Simulation summary

Within DFT-PBEsol, a neutral oxygen-site vacancy (next to 1 Ti) in tetragonal lead(II) titanate (30-atom simulation cell) is found to have a mean outward NN displacement Δr around the defect of 0.389 Å and a maximum host-atom displacement of 0.509 Å. Within DFT-PBE, a neutral calcium-site vacancy in CaCu$_{2}$O$_{3}$ in #59 (24-atom simulation cell) is found to have a mean outward NN displacement Δr around the defect of 0.157 Å and a maximum host-atom displacement of 0.335 Å. A neutral carbon-site vacancy (site 1 of 6) in C$_{6}$PbSi$_{5}$ in #6 (24-atom simulation cell) was studied in DFT-r2SCAN, where its mean outward NN displacement Δr around the defect equals 0.193 Å and its maximum host-atom displacement equals 0.563 Å. A neutral magnesium-site vacancy (site 2 of 2) in Mg$_{2}$S$_{6}$TiZr in #146 (40-atom simulation cell) was studied in DFT-PBE, where its mean outward NN displacement Δr around the defect equals 0.066 Å and its maximum host-atom displacement equals 0.165 Å. Within DFT-PBEsol, a neutral indium-site vacancy (site 2 of 3) in Al$_{2}$In$_{3}$N$_{6}$Sc in #156 (36-atom simulation cell) is found to have a mean outward NN displacement Δr around the defect of 0.098 Å and a maximum host-atom displacement of 0.161 Å. Within DFT-PBEsol, a neutral silicon-site vacancy (site 1 of 4) in CGeSi$_{4}$ in #44 (30-atom simulation cell) is found to have a mean outward NN displacement Δr around the defect of -0.432 Å and a maximum host-atom displacement of 0.546 Å. A neutral platinum antisite on the scandium site in CaPt$_{4}$Sc in #216 (24-atom simulation cell) was studied in DFT-PBEsol, where its mean outward NN displacement Δr around the defect equals -0.022 Å and its maximum host-atom displacement equals 0.183 Å. A neutral scandium-site vacancy (site 2 of 3) in InN$_{6}$Sc$_{5}$ in #10 (24-atom simulation cell) was studied in DFT-r2SCAN, where its mean outward NN displacement Δr around the defect equals 0.123 Å and its maximum host-atom displacement equals 0.126 Å.